## CuS2 [Pa-3], (001) surface, 8.6 Å film
LDA results
surface energy γ: 0.43 J/m^2

## Mg₂CdC₃N₆ [C2/m]
PET-MAD-S 1.6 (machine-learned potential) results
bulk modulus B: 96 GPa

## Pd₃PtS₄ [Fmmm]
r2SCAN results
θD from elastic constants: 236.2 K

## β-Sn-type InSb, (1 0 0) facet, 5.8 Å thick film
PBE results
surface energy γ: 0.20 J/m^2